DFT results

compound; system; functional; remark; TS energy vs. gas-phase reactant [eV]
splitting of surface-bound N2H4 into surface-bound NH2NH and H on the molybdenum (321) surface already carrying 2.4 cyclopentadienyl ligands per square nanometer; 1.67 nm² cell; r2SCAN+rVV10//rev-vdW-DF2; "the same calculation in rev-vdW-DF2 missed its lab check on clean surfaces' barriers; the layer has a lower arrangement that the search missed; any barrier to entering the layer is left out"; -1.25
the reaction Ir(acac)3* → Ir(acac)2* + acac* on Ir(211) precovered with 5.5 NH per nm²; 1.82 nm² cell, acac: acetylacetonate; RPBE//rev-vdW-DF2; "the layer rearranges into a higher form than its reference, and a lower one may exist; the search may have missed a lower arrangement of the layer; DFT didn't follow the whole path"; 4.12
surface reaction SiH(CH3)3(ads) → SiH(CH3)2(ads) + CH3(ads) on Ru(0001) at an initial CH3 coverage of 5.9 nm⁻²; 1.02 nm² cell; rev-vdW-DF2; "this method missed its lab check on clean surfaces' barriers; any barrier to entering the layer is left out; only an estimate, as no saddle converged"; 0.12
the reaction Si2H6* → SiH3SiH2* + H* on Rh(211) precovered with 1.7 hfac per nm²; 1.78 nm² cell, hfac: hexafluoroacetylacetonate; r2SCAN+rVV10//rev-vdW-DF2; "the same calculation in rev-vdW-DF2 missed its lab check on clean surfaces' barriers; the layer has a lower arrangement that the search missed; the search may have missed a lower arrangement of the layer; the saddle is mainly another motion than the bond's breaking; the slab's lower magnetic state isn't used"; -0.38